First-principles data

Calculations on the band of the antisymmetric Ir-C stretch of CH bonded to two C and Ir (mixed with the skeletal bend at CH bonded to two C and Ir; rock of CH2 bonded to two C; the higher in wavenumber of 2 such; 2 modes per cell) at the reacting site after the step O-H* + Ir(EtCp)(cod) → O-Ir(cod)* + EtCpH (cod = 1,5-cyclooctadiene) on α-cristobalite SiO2(101) surface with 4.9 single silanol groups per nm² (1.6 nm² cell) with PBEsol (remark: such values missed their lab check in r2SCAN+rVV10; another conformer than in r2SCAN+rVV10; the product may have lower forms) yield an intensity-weighted harmonic frequency ΣI_iω_i/ΣI_i of 503 cm^-1.